When a Ga atom (bonded to 4 O; 3.08 Å from the defect) at interstitial H (charge -1; as a hydroxyl; nearest metals Zn at 2.5 Å, Ga at 2.8 Å, In at 2.9 Å, Zn at 3.0 Å and Ga at 3.1 Å) in amorphous InGaZnO4 (cooled at 270 K/ps) is calculated with r2SCAN meta-GGA (remark: not checked against measurements; a learned potential made the glass; metals trap two of the electrons, and in HSE06 such forms are almost never as stable as charge +1; includes a lasting rearrangement of the glass; without the cell's charged background, about 0.2 eV higher per unit of positive charge; with the core hole its sign may differ), the initial-state gallium 1s core-electron binding energy minus its mean value in the film without defects is -0.10 eV and the initial-state gallium 1s core-electron binding energy minus that of the same atom without the defect is -0.14 eV.

When a Ga atom (bonded to 4 O; 3.49 Å from the defect) at an O vacancy holding one H (charge -1; as H on metal; the missing O was bonded to 3 Ga; nearest metals Ga at 1.4 Å, Ga at 1.6 Å, Ga at 2.2 Å, Ga at 3.4 Å and Zn at 3.4 Å) in amorphous Ga-Zn mixed oxide with a molar Ga-to-Zn ratio of 2:1 is calculated with r2SCAN meta-GGA (remark: not checked against measurements; a learned potential made the glass; metals trap two of the electrons, and in HSE06 such forms are almost never as stable as charge +1; without the cell's charged background, about 0.2 eV higher per unit of positive charge; with the core hole its sign may differ), the initial-state gallium 1s core-electron binding energy minus its mean value in the film without defects is -0.10 eV and the initial-state gallium 1s core-electron binding energy minus that of the same atom without the defect is -0.31 eV.

We ran r2SCAN meta-GGA on a Ga atom (bonded to 3 O and 1 H; to 4 O without the defect; 1.76 Å from the defect) at an O vacancy holding one H (charge +1; as H on metal; the missing O was bonded to 2 Ga and 1 Zn; nearest metals Ga at 1.8 Å, Ga at 2.1 Å, Ga at 3.2 Å, Zn at 3.4 Å and Zn at 3.4 Å) in non-crystalline In–Ga–Zn oxide with [In]:[Ga]:[Zn] = 1:1:2 (remark: not checked against measurements; a learned potential made the glass; includes a lasting rearrangement of the glass; without the cell's charged background, about 0.2 eV higher per unit of positive charge; with the core hole its sign may differ) and found that its initial-state gallium 1s core-electron binding energy minus its mean value in the film without defects is 0.31 eV and its initial-state gallium 1s core-electron binding energy minus that of the same atom without the defect is 0.66 eV.

We ran r2SCAN meta-GGA on a Ga atom (with a share of the trapped electrons; neighbours O at 1.86, 1.90 and 1.98 Å; nearest metal Ga at 2.36 Å; 3.91 Å from the defect) at an O vacancy holding one H (charge -1; as H on metal; the missing O was bonded to 3 Ga; nearest metals Ga at 1.6 Å, Ga at 1.9 Å, Ga at 2.4 Å, Ga at 3.2 Å and Ga at 3.5 Å) in amorphous Ga2O3 (remark: not checked against measurements; a learned potential made the glass; metals trap two of the electrons, and in HSE06 such forms are almost never as stable as charge +1; without the cell's charged background, about 0.2 eV higher per unit of positive charge; with the core hole its sign may differ) and found that its initial-state gallium 1s core-electron binding energy minus its mean value in the film without defects is 0.06 eV and its initial-state gallium 1s core-electron binding energy minus that of the same atom without the defect is -0.04 eV.